crystal & space group & case & functional & remark & result \\
\hline
SrMgZn$_2$F$_8$ & Cmmm & (010) facet, 10.6 Å film & PBEsol & - & IP 7.43 eV \\
Hf$_3$Ta$_2$S$_3$Se$_7$ & P3m1 & point defect As$_{S}$ (site 2 of 3), 1 in 9 & r2SCAN & doubtful: it includes the strain energy of another functional's geometry & substitutional energy 2.63 eV \\
Cs$_2$Al$_2$P$_2$S & C2/m & (010) facet, 9.9 Å film & HSE06 & - & theoretical E$_g$ (direct) 2.368 eV \\
La$_3$B$_2$N$_4$ & Immm & point defect F$_{N}$, 1 in 16 & r2SCAN & - & substitutional energy -2.03 eV \\
Sr$_2$MgZnBi$_4$ & I$\bar{4}$m2 & (100) facet, 11.4 Å film & SevenNet-0 (machine-learned potential) & - & E$_{surf}$ 0.36 J m-2 \\
Fe$_5$Al$_2$ & R$\bar{3}$m & - & r2SCAN & - & mean density of states in a window of roughly ±0.2 eV centred on E$_F$ 0.628 states/eV per atom; electron spin polarization in an energy window around E$_F$ -44.22 %; maximum site-projected spin moment 2.567 μ_B \\
Pb$_4$Sn$_4$Se$_3$Te$_5$ & Cm & point defect Ge$_{Pb}$ (site 1 of 3), 1 in 8 & vdW-DF2 & doubtful: it includes the strain energy of another functional's geometry & substitutional energy 0.58 eV \\
K2LiBO3 & C2 & Zn substituting for B, 1 in 4 & r²SCAN+D3(BJ)-ATM & - & M$_{tot}$ per cell 1 μ_B; maximum site-projected spin moment 0.282 μ_B \\
Mg$_2$HfCu$_9$ & R$\bar{3}$m & point defect Co$_{Cu}$ (site 1 of 3), 1 in 36 & PBEsol & doubtful & M$_{tot}$ per cell 0.242 μ_B; maximum site-projected spin moment 0.321 μ_B \\
CaSc$_2$Zn$_9$ & C2/m & - & PBEsol & - & mean density of states in a window of roughly ±0.4 eV centred on E$_F$ 0.592 states/eV per atom \\
lutetium orthovanadate & P2/c & (001) facet, 5.1 Å film & r2SCAN & - & CBM depth below vacuum 4.52 eV \\
Sc4CoSb & C2/c & - & PBEsol & without LO-TO splitting & top zone-centre optical mode 264 cm-1 \\
CoPt$_3$ & Pmmm & - & r2SCAN & - & length of lattice vector a 2.716 Å; b lattice parameter 3.870 Å; c-axis length 5.497 Å; D$_{calc}$ 18.52 g/cm3; mean nearest-neighbour (NN) spacing 2.673 Å; shortest interatomic distance 2.635 Å \\
lithium niobite & P6$_3$/mmc & point defect Ca$_{Nb}$, 1 in 8 & r²SCAN-L & doubtful: the moment doesn't fit the electron count, so bands are partly filled on this k-mesh & M$_{tot}$ per cell 2.894 μ_B; maximum site-projected spin moment 0.566 μ_B \\
Ga$_3$AlP$_2$Sb$_2$ & R3m & point defect Ge$_{Ga}$ (site 1 of 3), 1 in 12 & PBEsol & - & mean density of states in a window of roughly ±0.4 eV centred on E$_F$ 0.115 states/eV per atom \\
KInS & Cmcm & Se substituting for S, 1 in 12 & MACE-MPA-0+D3(BJ) (machine-learned potential) & - & substitutional energy 0.24 eV \\
TiPd4Ni3Ge4 & P-42m & - & r2SCAN & - & V/N 14.3 Å^3/atom \\
YRuSn$_2$ & Cmcm & (001) facet, 14.7 Å film & PBEsol & - & work function Φ 4.06 eV \\
Cr3Si-type trimolybdenum silicide & - & point defect Nb$_{Si}$, 1 in 8 & r²SCAN+D3(BJ) & - & substitutional energy 2.34 eV \\
MnAg$_3$Se$_4$ & I$\bar{4}$2m & - & PBEsol & - & E$_{form}$ -0.07 eV/atom \\
Y$_2$CoZn & Fm$\bar{3}$m & - & MACE-MPA-0 (machine-learned potential) & without LO-TO splitting & top zone-centre optical mode 145 cm-1 \\
Fe$_3$Co$_2$Ni$_2$ & R3m & - & PBEsol & - & mean density of states in a window of roughly ±0.4 eV centred on E$_F$ 1.333 states/eV per atom; electron spin polarization in an energy window around E$_F$ -31.54 %; maximum site-projected spin moment 2.397 μ_B \\
LaCoAl & Pbcm & (100) facet, 5.6 Å film & r²SCAN+rVV10 & - & E$_{surf}$ 0.81 J m-2 \\
ZrRhAu & I4mm & (100) surface, 8.5 Å film & r2SCAN & - & mean density of states in a window of roughly ±0.2 eV centred on E$_F$ 0.597 states/eV per atom \\
HfPdSi & Pnma & neutral point defect H$_{i}$, 24-atom cell, from the pure elements & r²SCAN+SOC & - & energy of formation 0.32 eV \\
Pt$_2$NiCu$_3$ & I4$_1$/amd & (001) facet, 5.5 Å film & PBEsol & doubtful & net spin moment 0.17 μ_B/atom \\
Cs$_2$CdGeTe$_4$ & I$\bar{4}$2m & (100) facet, 18.0 Å film & HSE06 & - & IP 5.64 eV \\
Ca4Cu & Pm-3m & Au substituting for Cu, 1 in 8 & r²SCAN+SOC & doubtful & mean density of states in a window of roughly ±0.4 eV centred on E$_F$ 0.971 states/eV per atom \\
Mo$_6$PtAl & P$\bar{4}$m2 & neutral point defect V$_{Pt}$, 32-atom cell & r2SCAN & - & mean density of states in a window of roughly ±0.4 eV centred on E$_F$ 0.700 states/eV per atom \\
hexagonal zirconium monoxide & P$\bar{6}$2m & point defect Li$_{Zr}$ (3-fold site), 1 in 18 & HSE06 & - & substitutional energy 3.02 eV \\
MnNiZnCd$_5$ & Amm2 & - & PBEsol & - & net spin moment 0.43 μ_B/atom \\
Ba2SrCaSe3S & P1 & - & HSE06 & - & theoretical E$_g$ 2.84 eV \\